DFT results

When Bi17In6AlO36 [P1] is calculated with r2SCAN, the electronic permittivity by r2SCAN is 5.12.